[DFT-r2SCAN] V2S3 in P-1, (11-1) surface, ending in 3 S over 4 V: average surface stress (fxx + fyy)/2 (positive in tension) = 0.8 N/m
[DFT-r2SCAN] D019 MoRh3 in P63/mmc, (10-10) surface, ending in 2 Rh over MoRh: average surface stress (fxx + fyy)/2 (positive in tension) = 2.5 N/m
[DFT-r2SCAN] Y2RuIrGa in Imm2, (110) surface plane, top layer a half layer of Ga, then Y: average surface stress (fxx + fyy)/2 (positive in tension) = 2.6 N/m
[r²SCAN+rVV10] Ba2SrSb2 in P2_1/c, (100) surface plane, top layer Ba, then Sb: average surface stress (fxx + fyy)/2 (positive in tension) = 0.6 N/m
[DFT-r2SCAN] Na2AgAs in Cmcm, (001) surface plane, top layer a half layer of Na2As, then Ag: average surface stress (fxx + fyy)/2 (positive in tension) = 0.3 N/m
[DFT-r2SCAN] EuBi2S4 in Pnma, (101) surface, ending in 2 S over Bi and Eu: average surface stress (fxx + fyy)/2 (positive in tension) = 0.9 N/m
[DFT-r2SCAN] YNiP in P63/mmc, (10-14) surface, ending in NiP over 2 Y: average surface stress (fxx + fyy)/2 (positive in tension) = 0.7 N/m
[DFT-r2SCAN] CaY5Se6 in C2/m, (131) surface plane, top layer CaY5Se6, then CaY5Se6: average surface stress (fxx + fyy)/2 (positive in tension) = 1.8 N/m
[DFT-r2SCAN] CaNi3 in R-3m, (10-11) surface plane, top layer a half layer of Ca, then Ni: average surface stress (fxx + fyy)/2 (positive in tension) = 2.2 N/m
[DFT-r2SCAN] double perovskite Sr2LuIrO6, (10-1) surface plane, top layer O, then O and O: average surface stress (fxx + fyy)/2 (positive in tension) = 0.9 N/m
[DFT-r2SCAN] D03 Fe3Al, (110) surface plane, top layer Fe3Al, then Fe3Al: average surface stress (fxx + fyy)/2 (positive in tension) = 1.6 N/m
[DFT-r2SCAN] Cu2MoO4 in Fddd, (111) surface plane, top layer a half layer of Cu, then CuO3: average surface stress (fxx + fyy)/2 (positive in tension) = -0.2 N/m
[DFT-r2SCAN] SrAl2Ge2 in P-3m1, (10-10) surface plane, top layer a half layer of Sr, then AlGe: average surface stress (fxx + fyy)/2 (positive in tension) = 0.2 N/m
[DFT-r2SCAN] YbMo6S8 in R-3, (11-20) surface plane, top layer a half layer of S, then a half layer of S and Mo: average surface stress (fxx + fyy)/2 (positive in tension) = 1.0 N/m
[DFT-r2SCAN] Ba3IrO6 in C2/m, (001) surface plane, top layer a half layer of Ba, then O: average surface stress (fxx + fyy)/2 (positive in tension) = 1.6 N/m
[DFT-r2SCAN] LuNi4Cd in F-43m, (110) surface, ending in half a plane of Ni over LuNi2Cd: average surface stress (fxx + fyy)/2 (positive in tension) = 1.6 N/m
[DFT-r2SCAN] VRh in P4/mmm, (101) surface plane, top layer VRh, then VRh: average surface stress (fxx + fyy)/2 (positive in tension) = 1.8 N/m
[DFT-r2SCAN] Heusler Ni2NbGa, (100) surface plane, top layer a half layer of Ni, then NbGa: average surface stress (fxx + fyy)/2 (positive in tension) = 2.7 N/m
[r²SCAN+rVV10] rock-salt PbPo, (110) surface plane, top layer a half layer of PbPo, then PbPo: average surface stress (fxx + fyy)/2 (positive in tension) = 0.2 N/m
[DFT-r2SCAN] HfAu4In in C2/m, (20-1) surface plane, top layer a half layer of Au2In, then HfAu2: average surface stress (fxx + fyy)/2 (positive in tension) = 1.5 N/m
[DFT-r2SCAN] Heusler Rh2CuSn in Fm-3m, (100) surface, ending in half a plane of Rh over CuSn: average surface stress (fxx + fyy)/2 (positive in tension) = 2.0 N/m
[DFT-r2SCAN] chalcopyrite AgAlSe2, (110) surface plane, top layer Se, then AgAl: average surface stress (fxx + fyy)/2 (positive in tension) = 0.7 N/m
[DFT-r2SCAN] Mg5Rh in C2/m, (001) surface, ending in half a plane of Mg over Mg and Mg: average surface stress (fxx + fyy)/2 (positive in tension) = 0.9 N/m
[DFT-r2SCAN] BaRuO4F in P-1, (010) surface, ending in O over O: average surface stress (fxx + fyy)/2 (positive in tension) = 0.0 N/m
[DFT-r2SCAN] BaAu2 in P6/mmm, (0001) surface plane, top layer a half layer of Ba, then 2 Au: average surface stress (fxx + fyy)/2 (positive in tension) = 0.2 N/m
[DFT-r2SCAN] BaSrGa3 in Cmcm, (010) surface plane, top layer Ba, then Ga: average surface stress (fxx + fyy)/2 (positive in tension) = 0.7 N/m
[r²SCAN+U] Ca2MnVO6 in P2_1/m, (12-1) surface plane, top layer a half layer of O, then a half layer of O and O: average surface stress (fxx + fyy)/2 (positive in tension) = -0.2 N/m
[DFT-r2SCAN] YbCoC2 in Amm2, (100) surface plane, top layer a half layer of Yb, then CoC2: average surface stress (fxx + fyy)/2 (positive in tension) = 0.3 N/m
[DFT-r2SCAN] kyawthuite (BiSbO4), (100) surface plane, top layer a half layer of Bi, then O: average surface stress (fxx + fyy)/2 (positive in tension) = -0.7 N/m
[DFT-r2SCAN] SrSnSiS4 in P2_1/m, (011) surface plane, top layer SnS2, then SrS: average surface stress (fxx + fyy)/2 (positive in tension) = 0.2 N/m
[DFT-r2SCAN] CaZnSi in P6_3/mmc, (0001) surface plane, top layer a half layer of Ca, then ZnSi: average surface stress (fxx + fyy)/2 (positive in tension) = -0.5 N/m
[DFT-r2SCAN] TbNi4Au in F-43m, (110) surface plane, top layer a half layer of Ni, then TbNi2Au: average surface stress (fxx + fyy)/2 (positive in tension) = 1.7 N/m